Computed values

Within HSE06, magnesium cyanamide [R-3m, no. 166] (-3% uniaxial strain along [11-20], other dimensions held) is found to have a theoretical band gap of 4.86 eV.
Within optPBE-vdW, TaNbWMo [I4/mmm, no. 139] is found to have a theoretical band gap of 0.00 eV.
In4SiO8 [C2/m, no. 12] was studied in DD-RSH-CAM, where its theoretical band gap equals 4.17 eV.
Within HSE06, KMg4Sb3 [R-3m] is found to have a theoretical band gap of 1.19 eV.
Within WC, SrPdCuGe2 [I-4m2, no. 119] (at 16 GPa) is found to have a theoretical band gap of 0.00 eV.
Within v2-sregTM, Cu2ZnSnS4 [P-42m] (-3.6% biaxial strain in the (001) plane, other dimensions held) is found to have a theoretical band gap of 0.30 eV.
Within HISS, ScCo2Sn [Fm-3m, no. 225] (at 5 GPa) is found to have a theoretical band gap of 0.00 eV.
Ba2Zr2AsP [Imma] was studied in HSE06, where its theoretical band gap equals 0.00 eV.